Calculated properties

We ran r2SCAN+U on Sr2NiO2Cl2 (I4/mmm) and found that its formation enthalpy is -2.46 eV atom⁻¹.
We ran r2SCAN meta-GGA on triclinic K₄CuO₄ (P1̄) and found that its formation enthalpy is -1.17 eV atom⁻¹.
When Hg7Te3 (Cmc21) (no spin) is calculated with r2SCAN meta-GGA, the formation enthalpy is -0.09 eV atom⁻¹.
When cubic MgSc₂S₄ (Fd3̄m) (non-spin-polarized) is calculated with DFT (PBE), the formation enthalpy is -1.81 eV atom⁻¹.
When tetragonal Li₂LaAlO₄ (I4̄2m) is calculated with r2SCAN meta-GGA, the formation enthalpy is -2.99 eV atom⁻¹.
In the lab, VO2 (α) shows a formation enthalpy of -713.7 kJ/mol (298 K). We ran r2SCAN+U on monoclinic VO₂ (P2₁) and found that its formation enthalpy is -2.42 eV atom⁻¹.
We ran r2SCAN meta-GGA on monoclinic CsLiCd₃O₄ (C2/m) and found that its formation enthalpy is -1.34 eV atom⁻¹.
We ran r2SCAN meta-GGA on monoclinic AlTiTaO₆ (Cm) and found that its formation enthalpy is -3.16 eV atom⁻¹.
When VF2 (P-3m1) is calculated with r2SCAN+rVV10, the formation enthalpy is -2.95 eV atom⁻¹.
We ran r2SCAN+U+rVV10 on MnTcBr6 (P312) and found that its formation enthalpy is -0.84 eV atom⁻¹.
We ran r2SCAN meta-GGA on La2CuNiO6 (P21/c) and found that its formation enthalpy is -2.38 eV atom⁻¹.
When rhombohedral Cs₃Sb₇ (R3c) is calculated with r2SCAN+rVV10, the formation enthalpy is -0.37 eV atom⁻¹.